Computed values

With LAK with a full core hole on r2SCAN geometries, we obtain for the mean spectrum of 8 random O atoms in amorphous InGaZnO_x (In/Ga/Zn molar ratio 5/1/6) (non-defective cell, melt-quench realization 3, spectrum broadened by 1 eV, photon energies calibrated using the experimental ZnO peak) (remark: such values missed their lab check; a learned potential made the glass) an O K-edge absorption onset at a cross section of 0.25 Mb of 531.64 eV, a normalized first moment of the O K-edge XAS spectrum over 528–548 eV of 538.41 eV and an O K-edge XAS peak position (only peak) of 533.7 eV.
With transition-state theory on optB88-vdW//r2SCAN+rVV10, we obtain for the reaction O-H* + MoCl5 → O-MoCl4* + HCl at a full inhibitor layer of CF3COOH (bound by CF3COOH + OH* → C2O2F3* + H2O; 3.6 per nm²) on amorphous Al2O3 surface with an OH density of 7.2 nm⁻² (at a gas pressure of 10 Pa, in a 1.11 nm² simulation cell) (remark: not checked against measurements; one patch of a glass that a learned potential made; the slab has a lower form; with estimated vibrations) a log10 of the site-normalised net rate (s⁻¹) at 250 °C, parallel reactions not considered of -14.2, a log10 of the site-normalised net rate (s⁻¹) at 400 °C, parallel reactions not considered of -11.6 and a log10 of the site-normalised net rate (s⁻¹) at 550 °C, parallel reactions not considered of -9.9.
Calculations on the reaction H2* → 2 H* on Ru(0001) precovered with 13.8 H per nm² (1.02 nm² cell) with harmonic transition-state theory on RPBE//rev-vdW-DF2 yield a log10 of the backward rate constant in site⁻¹ s⁻¹ at 300 °C and unit coverages of 7.3 and a log10(reaction probability per collision from the gas) at 300 °C, site blocking by the layer ignored of -2.1.
Calculations on a short-circuited metal-insulator-metal stack (metal: Cu(001), insulator: wurtzite AlN(0001)) (8-cation-layer film, fcc Cu electrodes strained to the film's lattice, monodomain, sharp interfaces) with r2SCAN+rVV10 (remark: not checked against measurements; the electrode is strained by up to 6.4%) yield an out-of-plane polarization at the film center normalized to the bulk value of 98 %.